With PBEsol on HSE06 geometries, we obtain for S on Si's site next to Se on Si's site in diamond cubic Si [Fd-3m] (charge +1, spin 1/2, about C3v symmetry, nucleus: Si with 1 S at 2.29 Å and 3 Si at 2.33 to 2.36 Å, with the most spin, mean of 3 alike) (remark: probably depends on the cell's size; sensitive to the k-mesh; the isotropic part lacks core polarization) a ²⁹Si isotropic hyperfine coupling constant of -12.5 MHz and a ²⁹Si anisotropic hyperfine parameter b (with A∥ = a + 2b) of -4.93 MHz.